Simulation summary

Task: estimate the HSE06 ΔSCF on r2SCAN+rVV10 geometries result for a C atom (in C5H7O2; bonded to 3 H and C; one of 2 alike) of reacted acetylacetone (enol) (split into C5H7O2 (on Al) and H (on O)) on clean surface of Al$_2$O$_3$ in the amorphous phase (coverage = 0.90/nm2) (remark: one small patch, and a learned potential made the glass; other products may be lower).
Answer: binding energy E$_b$ of the carbon 1s level with respect to the vacuum level of the surface without adsorbates (calibrated to one measured line) 291.33 eV

Q: What does PBEsol ΔSCF on r2SCAN+rVV10 geometries give for a C atom (bonded to 3 H and N) of intact adsorbed HNEtMe on bare Ru(0001) (coverage 0.99 per nm²) (remark: its lab check passed, but had no case like this)?
A: The C 1s BE (vs. E$_F$, one-point calibration to experiment) is 285.46 eV.

Task: estimate the r2SCAN ΔSCF on r2SCAN+rVV10 geometries result for a C atom (in C5H7O2; bonded to 3 H and C; one of 2 alike) of reacted acetylacetone (enol) (split into C5H7O2 (on Si) and H (on N)) on bare (10$\bar{1}$0) face of beta-Si$_3$N$_4$ (coverage = 0.76/nm2) (remark: its lab check passed, but had no case like this; other products may be lower; less sure, as electrons probably drifted into a level that the hole pulls down).
Answer: binding energy E$_b$ of the carbon 1s level with respect to the vacuum level of the surface without adsorbates (calibrated to one measured line) 290.97 eV

Task: estimate the PBEsol ΔSCF on r2SCAN+rVV10 geometries result for a C atom (in C4H9O; bonded to 3 H and C; one of 3 alike) of reacted tBuOH (split into C4H9O (on Hf) and H (on O)) on bare ($\bar{1}$11) surface of monoclinic HfO$_2$ (coverage = 0.76/nm2) (remark: its lab check passed, but had no case like this; other products may be lower).
Answer: binding energy E$_b$ of the carbon 1s level with respect to the vacuum level of the surface without adsorbates (calibrated to one measured line) 289.97 eV

Q: What does r2SCAN ΔSCF on r2SCAN+rVV10 geometries give for a C atom (in a molecule with no bond to the surface; bonded to 3 H and C; one of 2 alike) of intact adsorbed Et2S on α-cristobalite SiO2(101) with 4.9 single silanols per nm² (coverage 0.61 per nm²) (remark: its lab check passed, but had no case like this)?
A: The binding energy E$_b$ of the carbon 1s level with respect to the vacuum level of the surface without adsorbates (calibrated to one measured line) is 290.24 eV.

Task: estimate the HSE06 ΔSCF on r2SCAN+rVV10 geometries result for a C atom (in CH3O; bonded to 3 H and O) of the adsorbed product of the step OH* + MeOH → OMe* + H2O on hydroxylated anatase TiO2(001), with 4.7 terminal OH per nm² (coverage 0.78 per nm²) (remark: the real surface's full reconstruction is left out; the product may have lower forms).
Answer: binding energy E$_b$ of the carbon 1s level with respect to the vacuum level of the surface without adsorbates (calibrated to one measured line) 291.70 eV

Task: estimate the PBEsol ΔSCF on r2SCAN+rVV10 geometries result for a C atom (in C4H10Ga; bonded to 2 H, C and Ga; C-C 1.54 Å, C-Ga 1.97 Å) of the adsorbed product of the step O-H* + GaEt3 → O-GaEt2* + C2H6 on hydroxylated β-Ga$_2$O$_3$(010) at a terminal OH coverage of 5.8 nm⁻² and a bridging OH coverage of 5.8 nm⁻² (coverage = 0.73/nm2) (remark: its lab check passed, but had no case like this; the product may have lower forms).
Answer: binding energy E$_b$ of the carbon 1s level with respect to the vacuum level of the surface without adsorbates (calibrated to one measured line) 288.52 eV

Q: What does HSE06 ΔSCF on r2SCAN+rVV10 geometries give for a C atom (in C4F5; bonded to 2 F and C; C-F 1.31 Å, C-C 1.33 Å) of reacted hexafluorobutadiene (split into C4F5 (on Si) and F (on Si)) on F–Si(100)(2×1) with one Si–F bond per dimer atom (coverage = 0.85/nm2) (remark: its lab check passed, but had no case like this; other products may be lower)?
A: The binding energy E$_b$ of the carbon 1s level with respect to the vacuum level of the surface without adsorbates (calibrated to one measured line) is 295.02 eV.